crystal & case & method & remark & reaction energy of the ligand's uptake [eV] \\
\hline
MgF2(110) & reaction Mg(NMe2)* + F* + Ga(NMe2)3(g) → Mg(NMe2)2* + GaF(NMe2)2(g) at a top Mg atom (originally bonded to 5 F), 1.58 nm² cell & rev-vdW-DF2//r2SCAN+rVV10 & not checked against measurements; a state may be metastable & 1.97 \\
β-ZrF4(100) with one added ZrF4 unit & reaction Zr* + F* + CH4(g) → Zr(CH3)* + HF(g) at the added Zr atom (originally bonded to 6 F), 1.54 nm² cell & r2SCAN+rVV10 & not checked against measurements & 2.41 \\
bare amorphous Al2O3 & reaction AlCl3* + PMe3(g) → AlCl3(PMe3)* at a top Al atom (originally bonded to 3 O), 1.11 nm² cell & RPBE//r2SCAN+rVV10 & not checked against measurements; a state may be metastable; one patch of a glass that a learned potential made & -0.44 \\
amorphous AlOF & reaction Al(acac)2* + F* + Sn(acac)2(g) → Al(acac)3* + SnF(acac)(g) at a top Al atom (originally bonded to 4 F and 2 O), in a rebuilt form of the surface, 1.39 nm² cell & r2SCAN+rVV10 & not checked against measurements; a state may be metastable; crowded by its periodic images; one site of one small amorphous model & 1.41 \\
chlorinated m-HfO2(-111) with 9.2 Cl/nm² & reaction Hf* + pyridine(g) → Hf(py)* (py = pyridine) at a top Hf atom (originally bonded to 4 O and 3 Cl), 1.31 nm² cell & RPBE//r2SCAN+rVV10 & not checked against measurements; includes the strain of a crowded layer; may include a rearrangement of the surface & -2.93 \\
GaF3(01-12) at its fivefold site & reaction Ga(OCH3)2* + F* + CH3OH(g) → Ga(OCH3)3* + HF(g) at a top Ga atom (originally bonded to 5 F), 2.01 nm² cell & rev-vdW-DF2//r2SCAN+rVV10 & not checked against measurements; a state may be metastable & 0.53 \\
CoCl2(10-14) & reaction Co(OCH3)* + Cl* + CH3OH(g) → Co(OCH3)2* + HCl(g) at a top Co atom (originally bonded to 5 Cl), 1.49 nm² cell & RPBE//r2SCAN+rVV10 & not checked against measurements & 0.47 \\
adsorbate-free In2O3(111) (bixbyite) & reaction InCl3(NMe3)* + NMe3(g) → InCl3(NMe3)2* at a top In atom (originally bonded to 5 O), 1.78 nm² cell & HSE06-D3(BJ)//r2SCAN+rVV10 & not checked against measurements; a state may be metastable & -0.03 \\